Computed values

Within rev-vdW-DF2, Br1 Cl5 Ni3 [Cm, No. 8] is found to have a formation energy of -0.7 eV per atom.